{"formula": "zinc-blende GaAs", "case": "Ti in an interstitial position, charge +1, spin 3/2, about Td symmetry, nucleus: As with 4 Ga at 2.46 to 2.53 Å and 1 Ti at 2.85 Å, 2.85 Å from the atom with the most spin, mean of 6 alike", "xc": "hybrid DFT (HSE06)", "remark": "the isotropic part lacks core polarization; in a test radical the isotropic part was over 25% off the all-electron value", "⁷⁵As A-tensor principal value closest to zero [MHz]": -10.4, "⁷⁵As principal hyperfine coupling constant of intermediate magnitude [MHz]": -13.4, "principal HFCC A(⁷⁵As), greatest in magnitude [MHz]": 13.9}